DFT results

When one impact of a neutral 50 eV Ar atom on clean Mo(110) (incident perpendicular to a 0 K slab, targeted 0.1 Å from the uppermost Mo atom, undeflected path passing 0.10 Å from a top Mo atom and 1.47 Å from one 2.1 Å below the top) is calculated with RPBE on r2SCAN geometries (remark: not checked against measurements; not converged with the k-mesh; one trajectory, not a mean), the ΔE from the pre-impact slab and free projectile to the relaxed slab and everything that left it, at rest is 2.80 eV.
When one impact of a neutral 25 eV Kr atom on initially clean Si(100)-p(2×2) buckled-dimer surface with F at a coverage of 13.5 × 10¹⁴ cm⁻² (θ = 0°, impact point 0.1 Å from the uppermost Si atom, impact parameters 1.30 Å and 1.50 Å to two F atoms at +0.8 Å and +0.6 Å relative to the top, Ts = 0 K) is calculated with RPBE on r2SCAN geometries (remark: not checked against measurements; the slab is thin for this impact; one trajectory, not a mean), the ΔE from the pre-impact slab and free projectile to the relaxed slab and everything that left it, at rest is 3.98 eV.
When one impact of a neutral 50 eV Xe atom on fluorinated m-HfO2(-111) (18.3 F/nm²) (along the normal, straight-in line passing 1.14 Å from F (z = +1.0 Å) and 1.30 Å from Hf (z = −0.5 Å), z from the top, slab at 0 K) is calculated with r2SCAN (remark: not checked against measurements; one trajectory, not a mean), the ΔE from the pre-impact slab and free projectile to the relaxed slab and everything that left it, at rest is 3.53 eV.
We ran r2SCAN+rVV10 on r2SCAN geometries on one impact of a neutral 50 eV Ar atom on bare TiN(100) (incident at 30° from the normal, on a line that passes 0.06 Å from N at the top and 1.98 Å from Ti 0.2 Å below the top, slab at 0 K) (remark: not checked against measurements; one trajectory, not a mean) and found that its ΔE from the pre-impact slab and free projectile to the relaxed slab and everything that left it, at rest is 4.81 eV.
We ran r2SCAN+rVV10 on r2SCAN geometries on one impact of a neutral 25 eV He atom on clean W(100) (impacting along the normal, in-plane distances 1.45 Å and 1.70 Å from two uppermost W atoms, at 0 K) (remark: not checked against measurements; one trajectory, not a mean; too near zero to tell its sign) and found that its ΔE from the pre-impact slab and free projectile to the relaxed slab and everything that left it, at rest is -0.11 eV.
When one impact of a neutral 25 eV Br atom on rearranged form of bare β-Si3N4(0001) (incident along the normal, on a line that passes 1.78 Å from N 0.8 Å below the top and 0.46 Å from Si 1.9 Å below the top, slab at 0 K) is calculated with PBEsol on r2SCAN geometries (remark: not checked against measurements; a longer run might end differently; one trajectory, not a mean), the long-term energy change, relaxed Br-bearing slab and sputtered species at rest, relative to the intact slab plus the free Br projectile is -1.75 eV.